* Ba1 Mg1 Pt2 Si2 [#164]: r²SCAN EFG V_zz (Ba) -11.5 ×10²¹ V/m², barium electric field gradient (EFG) asymmetry parameter 0.00, absolute value of eQV_zz/h at the barium nucleus 65.8 MHz, maximum barium nuclear quadrupole resonance (NQR) frequency 32.9 MHz, EFG V_zz (Mg) 0.94 ×10²¹ V/m², magnesium electric field gradient (EFG) asymmetry parameter 0.00
* Ni1 U6 [#140]: r²SCAN hyperbolic bandwidth 0.00 eV, interband ε_2 averaged over 800–2500 nm 104